Ruddlesden-Popper Sr3Mo2O7 in I4/mmm, +2% biaxial strain in the (001) plane, other dimensions held by GGA-PBE => average nearest-neighbour interatomic distance 2.165 Å, shortest Sr–X distance (X in the first shell) 2.482 Å, maximum distance from Sr to its first-shell neighbors 2.891 Å
Bi2Te3-type In2Te3 in R-3m by revPBE => DOS at the Fermi level 0.234 states/eV per atom
TiSSe, 2D form, in the unit cell of HfSSe by GGA-PBE => theoretical minimum direct band gap 0.248 eV
MoSe2, 2D form, biaxially strained in plane by +3% by revPBE => ionization energy 5.3 eV